Simulation summary

| Compound | System | Theory | Remark | Result |
|---|---|---|---|---|
| Mo(110) (clean surface) | O atom (in MoO2; bonded to Mo, and to 2 Mo of the surface) of the adsorbed product of the step MoO2Cl* → MoO2* + Cl* (earlier: MoO2Cl2 dissociates at its bond to Cl), coverage 0.89 × 10¹⁴ cm⁻² | r2SCAN on r2SCAN+rVV10 geometries | the product may have lower forms | Bader charge of O (ground state) -1.10 e; Bader charge of O (with the core hole, counting its charge) -0.77 e; adsorbate's gain of Bader electrons with the core hole (which overstates the charge transfer) 0.78 |
| amorphous HfO2 between TiN(001) electrodes with 5.2 more O per nm² | O atom (bonded to 3 Hf at 2.13 to 2.18 Å and 1 La at 3.04 Å; bonded to the added La; 4.8 Å into the amorphous HfO2 from the electrode's outer plane) at La on Hf's site (2.9 Å into the amorphous HfO2 from the electrode's outer plane) in a stack | r2SCAN meta-GGA | one small model of the interface; the stack has a lower, rebuilt form; includes a wider rearrangement of the stack; atoms move off their sites | Bader charge of O (ground state) -1.39 e; gain of electrons on the atom with a core hole (in the bands within about 1 eV of the Fermi level) 0.00 |